Calculated properties

the gas-phase ligand exchange SiF3CH3 + Al(CH3)3 → SiF2(CH3)2 + Al(CH3)2F / ωB97X-D3(BJ) / Si–C internuclear separation for the new bond in the first-listed product 1.85 Å / Si–C Mayer bond order in the first product (new bond) 1.15 / Hirshfeld charge of Si in the first product 0.52 e / d(Al–F) of the new bond in the second product 1.67 Å / Al–F Mayer bond order in the second product (new bond) 1.06 / Al Hirshfeld charge (product 2) 0.65 e
Si0.5Ge0.5(100), with OH on each dimer's Si and H on its Ge, on alternate sides of the row, etch step (*GeH)(*Si)2Si(OH) + H2O(g) + H2O(g) → (*GeH)(*Si)Si(OH)2 + *SiH + H2O(g) (H2O breaking the Si-Si back bond, with a second H2O as the proton's relay), at the Si that starts bonded to O at 1.66, Si at 2.35, Si at 2.36 and Ge at 2.47 Å, whose 2.36 Å bond breaks, 1.22 nm² cell / r2SCAN+rVV10 (remark: one random arrangement of the alloy) / new Si-O bond length in the product 1.65 Å / new Si-H bond length in the product 1.49 Å
amorphous gallium-zinc oxide (2:1 Ga:Zn), O atom (bonded to 2 Ga and 1 Zn; 2.07 Å from the defect) at interstitial H (charge +1; as a hydroxyl; nearest metals Ga at 2.5 Å, Ga at 2.6 Å, Ga at 2.7 Å, Zn at 2.9 Å and Ga at 2.9 Å) / r²SCAN (remark: not checked against measurements; a learned potential made the glass; includes a lasting rearrangement of the glass; without the cell's charged background, about 0.2 eV higher per unit of positive charge; with the core hole its sign may differ) / initial-state ΔBE(O 1s) vs. the O mean in the defect-free film 0.22 eV / initial-state ΔBE(O 1s) vs. the same atom without the defect 0.19 eV
the reaction Ru(CH2CHCHCH2)(PhEt)* → Ru(CH2CHCHCH)(PhEt)* + H* on Ru(0001) precovered with 1.3 PhEt per nm², 1.59 nm² cell, PhEt: ethylbenzene / RPBE//rev-vdW-DF2 / coverage-induced shift of the transition-state energy from its clean-surface value, both relative to the gas phase 1.53 eV
monoclinic (P21/c) ZrO2 with Sc on 12.5% of the cation sites and compensating vacancies on 3.12% of the O sites, clamped to the polar phase's (111) plane at +2% biaxial strain, in its own lowest orientation, one quasi-random Zr28Sc4O62 cell / r2SCAN+rVV10 / effective coordination number of Sc 6.1 / mean bond distance of Sc to its bonded neighbours 2.125 Å / effective coordination number of Zr 6.5 / mean bond distance of Zr to its bonded neighbours 2.133 Å / effective coordination number of O 3.4 / mean bond distance of O to its bonded neighbours 2.130 Å
a single Mg adatom on Cu(110) / r2SCAN+rVV10 / distance to the closest Cu atom at the transition state for the easiest surface hop 2.44 Å / adatom height at the transition state of the easiest hop, relative to the clean surface's outermost atom 1.37 Å / Bader charge at the saddle point of the lowest-barrier hop 1.26 e / unsigned Hirshfeld spin moment of the adatom in the transition state for the easiest hop 0.00 μ_B
amorphous indium-zinc oxide (2:1 In:Zn), In atom (neighbours O at 2.03, 2.06, 2.09 and 2.10 Å; nearest metal Zn at 2.94 Å; 3.07 Å from the defect) at interstitial H (charge +1; as a hydroxyl; nearest metals In at 2.6 Å, In at 2.7 Å, In at 3.0 Å, In at 3.1 Å and In at 3.1 Å) / LAK on r2SCAN geometries (remark: such values missed their lab check, which had only other elements; a learned potential made the glass; includes a lasting rearrangement of the glass) / quadrupole coupling constant C_Q of ¹¹⁵In 218 MHz / asymmetry η_Q of the quadrupole coupling tensor 0.88
cubic GaAs, lithium–silicon defect pair (Li_i–Si_As), global-minimum configuration found for each charge state / HSE06 / relaxation volume ΔV_rel of the 0 charge state 6.2 Å^3 / biaxial strain coefficient of the formation energy, (001) plane, tensile strain positive, charge state q = 0 -32 meV/% / lowest slope of formation energy vs. tensile strain among defect orientations, uniaxial stress along [110], charge 0 -18 meV/% / rate of change of the formation energy with uniaxial-stress tensile strain along [110], q = 0, highest value over orientations -14 meV/%
rutile SnO2, zinc–fluorine defect pair (Zn_Sn–F_O), charge 0, spin 1/2, about Cs symmetry, nucleus: Sn with 6 O at 2.01 to 2.08 Å, 4.71 Å from the atom with the most spin / r2SCAN on HSE06 geometries / Voronoi spin population of the atom -0.001 electrons
single Sr atom on freestanding 1T-HfSe2 monolayer with one Se vacancy in the top Se layer / r2SCAN+rVV10 (remark: this method missed its lab check; may not be converged) / energy of the transition state for crossing the sheet, with the free atom as zero -0.05 eV / E_f of the penetration transition state (μ_Sr = bulk Sr) 1.93 eV / relative energy of the pass-through transition state (zero: adatom on pristine sheet) 3.40 eV
V_O centre in the near-interface region of the Al2O3/4H-SiC(0001) system, 2.9 Å into the amorphous Al2O3 from interface 1, the Si face, (0001), of 4H-SiC against Al2O3, total charge +1, reaction: H in the O vacancy → the vacancy + H on a nearby anion / r2SCAN + transition-state theory with a kT/h prefactor (remark: one path at one site in one model; not checked against measurements) / log10 of the ZPE-corrected forward rate constant in s⁻¹ at 125 °C -14.7 / log10 of the ZPE-corrected forward rate constant in s⁻¹ at 400 °C -3.2 / log10 k_−1 (k_−1 in s⁻¹, reverse step, ZPE-corrected) at 125 °C 1.8 / log10 k_−1 (k_−1 in s⁻¹, reverse step, ZPE-corrected) at 400 °C 6.6
CdI2-type HfS2, iron interstitial (Fe_i), at the chemical-potential limit giving the lowest formation energy, Δμ(Fe) = 0 eV (elemental reference) / r2SCAN+rVV10 with HSE06 band edges (remark: a lower state may be missing; not checked against measurements) / E_form at the VBM (q = +3) -2.23 eV / E_form at the VBM (q = +2) -2.14 eV / E_form at the VBM (q = +1) -1.01 eV / E_form at the VBM (q = 0) 0.36 eV / defect formation energy with E_F halfway between the VBM and CBM -0.29 eV
Ga2O3 in the amorphous state, Ga atom (bonded to 4 O at 1.81 to 1.90 Å), sample 8, generated by quenching, no defect introduced / HSE06 on r2SCAN geometries (remark: such values missed their lab check; a learned potential made the glass) / NQCC C_Q for Ga-71 22.0 MHz
S on Sb's site in free-standing monolayer antimonene (buckled honeycomb) / HSE06 (remark: such values missed their lab check) / (+/0) level relative to the valence band maximum 0.57 eV / (+/0) level's depth below the conduction band minimum 1.23 eV / (+1/0) charge transition level relative to the vacuum level -4.67 eV / (0/-) level relative to the valence band maximum 1.48 eV / (0/-) level's depth below the conduction band minimum 0.32 eV / (0/-1) charge transition level relative to the vacuum level -3.76 eV
bare monoclinic HfO2(-111), one impact of a neutral 5 eV Cl atom, incident along the normal, on a line that passes 0.80 Å from O 1.2 Å below the top and 1.59 Å from Hf 1.2 Å below the top, slab at 0 K, depths below the host's highest atom, negative above it / r2SCAN molecular dynamics (remark: the total energy wasn't well conserved; one trajectory, not a mean) / slab KE at t = 83.7 fs 1.67 eV / slab KE at t = 104.7 fs 1.52 eV / slab KE at t = 146.4 fs 2.09 eV / slab KE at t = 211.6 fs 2.21 eV / slab KE at t = 322.6 fs 2.15 eV / slab KE at t = 406.6 fs 1.84 eV
ZnO (P63mc) with As on 2.78% of the Zn sites (1.2×10²¹ cm⁻³), periodic array of neutral dopants, at the undoped r2SCAN lattice, site symmetry m, no spin-orbit coupling / HSE06 on r2SCAN geometries (remark: not checked against measurements) / calculated undoped band-gap energy E_g0 2.514 eV